Fe2PtAgNi4 (P4/mmm) | HISS | N(E) within ~0.2 eV of E$_{F}$: 0.190 states/eV per atom | degree of spin polarisation around E$_{F}$: -1.73 % | highest spin moment of any atom: 3.682 Bohr magnetons
tetragonal CdMgSTe (I$\bar{4}$m2, #119), at 4 GPa | HSE06 (remark: doubtful: the average over energy may be far from the value at the Fermi level itself, and can even change the other way) | N(E) within ~0.2 eV of E$_{F}$: 0.025 states/eV per atom
tetragonal MoTa$_{8}$ (I4/mmm, #139) | PBEsol | N(E) within ~0.2 eV of E$_{F}$: 1.148 states/eV per atom | isotropic shear modulus μ (Hill approximation): 74.29 GPa | Hill-averaged Young's modulus: 199.8 GPa | C$_{11}$: 315.0 GPa | C$_{12}$: 165.9 GPa | C$_{13}$: 160.6 GPa
orthorhombic CoIr$_{2}$MoSi$_{3}$V$_{2}$ (Amm2, #38) | r²SCAN-L | N(E) within ~0.2 eV of E$_{F}$: 0.777 states/eV per atom | degree of spin polarisation around E$_{F}$: 22.30 % | highest spin moment of any atom: 1.253 Bohr magnetons
Sr2ErPt4Si3 (P-4m2) | PBEsol | N(E) within ~0.2 eV of E$_{F}$: 0.931 states/eV per atom | degree of spin polarisation around E$_{F}$: -54.47 % | highest spin moment of any atom: 2.568 Bohr magnetons
monoclinic C$_{2}$N$_{2}$TaW$_{3}$ (Cm, #8), -0.8% uniaxial strain along [001] | SCAN | N(E) within ~0.2 eV of E$_{F}$: 0.200 states/eV per atom
orthorhombic Ge$_{2}$PdPt (Pmn2$_{1}$, #31), +1.5% biaxial strain in the (001) plane, other dimensions held | HSE06 | N(E) within ~0.2 eV of E$_{F}$: 0.238 states/eV per atom | total energy per atom referenced to zero strain: 7.488 meV atom⁻¹ | avg. in-plane stress (+ = tension): 4.720 GPa
WRu4NiAl2 (R-3m), +1.2% biaxial strain in the (10-10) plane | r2SCAN | N(E) within ~0.2 eV of E$_{F}$: 0.663 states/eV per atom | total energy per atom referenced to zero strain: 5.568 meV atom⁻¹ | avg. in-plane stress (+ = tension): 5.394 GPa
orthorhombic Ru$_{5}$V (Cmmm, #65) | LDA | N(E) within ~0.2 eV of E$_{F}$: 1.099 states/eV per atom
rhombohedral Co$_{5}$NiPt$_{2}$ (R3m, #160) | PBEsol | N(E) within ~0.2 eV of E$_{F}$: 1.054 states/eV per atom | degree of spin polarisation around E$_{F}$: -68.80 % | highest spin moment of any atom: 1.813 Bohr magnetons
tetragonal Cd$_{8}$Mg (I4/mmm, #139) | LDA | N(E) within ~0.2 eV of E$_{F}$: 0.340 states/eV per atom
monoclinic CuS$_{2}$SeSi (C2/m, #12) | r²SCAN+rVV10 | N(E) within ~0.2 eV of E$_{F}$: 0.599 states/eV per atom
monoclinic MnSi$_{2}$Zr$_{2}$ (C2/m, #12) | HSE03 | N(E) within ~0.2 eV of E$_{F}$: 0.507 states/eV per atom
Hg4SSe2Te (P4mm) | r2SCAN | N(E) within ~0.2 eV of E$_{F}$: 0.500 states/eV per atom
hexagonal CaCu (P6$_{3}$/mmc, #194), on the lattice of SrCu | r2SCAN | N(E) within ~0.2 eV of E$_{F}$: 0.597 states/eV per atom | isotropic shear modulus μ (Hill approximation): 8.31 GPa | Hill-averaged Young's modulus: 19.56 GPa | C$_{11}$: 47.19 GPa | C$_{12}$: 16.46 GPa | C$_{13}$: -2.21 GPa
tetragonal NiY$_{2}$Zn (P4/mmm, #123) | PBEsol | N(E) within ~0.2 eV of E$_{F}$: 0.610 states/eV per atom | Fermi velocity averaged over the Fermi surface: 4.318 10⁵ m/s | isotropic shear modulus μ (Hill approximation): 36.33 GPa | Hill-averaged Young's modulus: 94.37 GPa | C$_{11}$: 132.0 GPa | C$_{12}$: 53.08 GPa
rhombohedral BaGdS$_{2}$ (R$\bar{3}$m, #166), -2.4% biaxial strain in the (0001) plane | SCAN+rVV10 | N(E) within ~0.2 eV of E$_{F}$: 0.365 states/eV per atom | Fermi velocity averaged over the Fermi surface: 6.179 10⁵ m/s | degree of spin polarisation around E$_{F}$: -0.98 % | highest spin moment of any atom: 6.909 Bohr magnetons
rhombohedral Bi$_{2}$GeSe$_{2}$Te$_{2}$ (R$\bar{3}$m, #166) | HSE12s | N(E) within ~0.2 eV of E$_{F}$: 0.401 states/eV per atom
Sc3AlO (Pm-3m) | PBEsol | N(E) within ~0.2 eV of E$_{F}$: 0.636 states/eV per atom | isotropic shear modulus μ (Hill approximation): 71.09 GPa | Hill-averaged Young's modulus: 175.6 GPa | C$_{11}$: 202.4 GPa | C$_{12}$: 64.54 GPa | C$_{44}$: 72.56 GPa
tetragonal Ag$_{3}$AuLa$_{4}$ (P4/mmm, #123), at 1 GPa | PBEsol | N(E) within ~0.2 eV of E$_{F}$: 1.074 states/eV per atom
MnFeNi2 (Pmmm), +3% uniaxial strain along [001], other dimensions held | LDA (remark: not the ground state) | N(E) within ~0.2 eV of E$_{F}$: 1.348 states/eV per atom | Fermi velocity averaged over the Fermi surface: 2.185 10⁵ m/s | degree of spin polarisation around E$_{F}$: 35.29 % | highest spin moment of any atom: 2.382 Bohr magnetons
rhombohedral Ca$_{2}$Ir$_{3}$Si (R$\bar{3}$m, #166) | rMS-RPBEl | N(E) within ~0.2 eV of E$_{F}$: 0.701 states/eV per atom
ZrPtSi (P63mc) | r2SCAN | N(E) within ~0.2 eV of E$_{F}$: 0.227 states/eV per atom
tetragonal Co$_{2}$CrNPd (P4/mmm, #123), +1.6% uniaxial strain along [001] | r2SCAN | N(E) within ~0.2 eV of E$_{F}$: 0.728 states/eV per atom | degree of spin polarisation around E$_{F}$: -8.62 % | highest spin moment of any atom: 2.916 Bohr magnetons
trigonal Ir$_{2}$O$_{6}$Sr (P$\bar{3}$1m, #162), +1.5% uniaxial strain along [0001] | PBEsol | N(E) within ~0.2 eV of E$_{F}$: 0.785 states/eV per atom | degree of spin polarisation around E$_{F}$: 19.90 % | highest spin moment of any atom: 0.429 Bohr magnetons | total energy per atom referenced to zero strain: 0.293 meV atom⁻¹ | uniaxial normal stress (compression negative): 0.849 GPa
cubic CoGeIrSc (F$\bar{4}$3m, #216), on the lattice of ScIrCoSn | r²SCAN+rVV10 | N(E) within ~0.2 eV of E$_{F}$: 0.356 states/eV per atom | Fermi velocity averaged over the Fermi surface: 4.931 10⁵ m/s | degree of spin polarisation around E$_{F}$: 58.96 % | highest spin moment of any atom: 1.463 Bohr magnetons
orthorhombic CoTa$_{4}$ (Ibam, #72) | r2SCAN | N(E) within ~0.2 eV of E$_{F}$: 0.777 states/eV per atom
hexagonal AgCu$_{2}$InPd$_{2}$ (P$\bar{6}$m2, #187) | HSE12s | N(E) within ~0.2 eV of E$_{F}$: 0.238 states/eV per atom
rhombohedral MoNbS$_{4}$ (R3m, #160) | GFN1-xTB (tight binding) | N(E) within ~0.2 eV of E$_{F}$: 0.740 states/eV per atom
tetragonal CuHf$_{5}$Mn$_{4}$ (P4/mmm, #123), -2.4% uniaxial strain along [110] | HSE06 | N(E) within ~0.2 eV of E$_{F}$: 0.552 states/eV per atom | degree of spin polarisation around E$_{F}$: -37.84 % | highest spin moment of any atom: 3.334 Bohr magnetons
cubic TeTi$_{7}$ (Fm$\bar{3}$m, #225), on the lattice of Zr7Te | r2SCAN (remark: doubtful) | N(E) within ~0.2 eV of E$_{F}$: 1.411 states/eV per atom | degree of spin polarisation around E$_{F}$: -38.28 % | highest spin moment of any atom: 1.480 Bohr magnetons
hexagonal OSc$_{2}$Ti (P6$_{3}$/mmc, #194), +1% biaxial strain in the (0001) plane | BEEF-vdW | N(E) within ~0.2 eV of E$_{F}$: 0.916 states/eV per atom | total energy per atom referenced to zero strain: 2.291 meV atom⁻¹ | avg. in-plane stress (+ = tension): 2.406 GPa